hexagonal caesium magnesium chloride by r²SCAN → static relative permittivity 7.1
Li3IBr2 (space group Cmc2_1) by r²SCAN → static relative permittivity 4.9